First-principles data

According to PBEsol, O6Pb2TiZr [P4mm, no. 99] ((001) plane strained biaxially by +0.8%) has an out-of-plane strain normal to (001) of -1.176 %.

At the rev-vdW-DF2 level, Mo4STe7 [Cm] shows a computed minimum direct band gap of 0.805 eV.

At the r²SCAN level, B6CoFe2Ni3 [Amm2, no. 38] shows a net magnetic moment μ of 0.3 Bohr magnetons per atom.

According to PBE+D3(BJ), SeSnTe [P3m1, no. 156] ((0001) plane strained biaxially by +1%) has a computed band gap of 0.0 eV.

At the PBE0@PBE level, Al2AsP [P-4m2, no. 115] shows a computed band gap of 2.5 eV.

At the r2SCAN+D3(BJ) level, a 2D slab of Bi2SeTe2 (+1% equibiaxial in-plane strain) shows an E_vac − E_CBM of 4.6 eV.

At the PBE level, O6SnSr2Ti [P4/mmm, no. 123] shows a mean atomic volume of 13 Å³ per atom.

According to LDA, O4SiSn [Cmmm, no. 65] (remark: without LO-TO splitting) has a highest optical phonon frequency at Γ of 843 1/cm.

At the PET-OMat-S+D3(BJ) (machine-learned potential) level, As3BiGa12P6Sb2 [P1, no. 1] shows a mean atomic volume of 23 Å³ per atom.

According to PBE, AgCs2I6Sb [P4/mmm, no. 123] (2 GPa) has a lattice parameter along the a axis of 5.911 Å, a unit-cell parameter c of 11.76 Å, a D_calc of 5.079 g/cm3, a ⟨d_NN⟩ of 3.148 Å, a distance from antimony to the closest atom in its first coordination shell of 2.951 Å and a distance from Sb to its farthest first-shell neighbor of 2.955 Å.

At the LDA level, AgW4 [I4/mmm, no. 139] (remark: doubtful: it includes the strain energy of another functional's geometry) shows a formation energy from the elements of 0.4 eV atom⁻¹.

According to r2SCAN+D3(BJ), Mo3S5TaTe3 [Pm, no. 6] (uniaxial [100] strain of +2.4%, laterally clamped) has a density of states N(E) averaged over approximately E_F ± 0.4 eV of 0.288 states/eV per atom.

At the LDA level, BiSb3SeTe5 [Cm] shows a formation energy from the elements of -0.1 eV atom⁻¹.

According to PBE, Hf2TiCN2 [P3m1] (+1% biaxial strain in the (11-20) plane) has a density of states N(E) averaged over approximately E_F ± 0.2 eV of 0.311 states/eV per atom, an E_strain of 3.449 meV/atom and a mean in-plane stress (negative in compression) of 5.047 GPa.

At the PBEsol level, Ga2Li2SSe3 [Cm, no. 8] shows a lattice parameter along the a axis of 13.38 Å, a lattice parameter b of 3.928 Å, a unit-cell parameter c of 6.783 Å, a D_calc of 3.991 g/cm3, a ⟨d_NN⟩ of 2.350 Å and a conventional unit-cell parameter β of 99.78 degrees.

According to r²SCAN, BiS2Tl [R-3m, no. 166] (2 GPa) has a dilatation ΔV/V of -3.919 %.